* dissociative electron attachment to gas-phase BOF2 yielding O⁻ and BF2: PBE0-D3(BJ)//ωB97X-D3(BJ) (remark: not checked against measurements) 0 K thermochemical limit for the reaction 4.27 eV
* CO adsorbed on amorphous InGaZnO4 with 6.9 OH per nm², coverage 0.86 per nm², intact: r²SCAN+rVV10 (remark: one small patch, and a learned potential made the glass; the surface is metastable, as it has a lower form; at best metastable, as a reacted form is lower in r2SCAN+rVV10; a bond of the surface opens) adsorbate net charge from Bader analysis 0.11 e, adsorption-induced change in vacuum level, ΔE_vac 0.33 eV